DFT results

At the r²SCAN+rVV10 level, tetragonal Cd2SnSiP4 (I-4) shows a crystallographic density Dx of 4.46 g cm⁻³, an E_hull (compound itself excluded from the hull) of 3 meV/atom and a cohesion energy of 3.36 eV/atom.
At the r²SCAN+rVV10 level, IrSbS (Pca21) shows a crystallographic density Dx of 10.36 g cm⁻³, an E_hull (compound itself excluded from the hull) of -117 meV/atom and a cohesion energy of 5.09 eV/atom. Experiment gives IrSbS (pyrite type, P213) a density of 10.45 g/cm³ (298 K, ordered, X-ray density).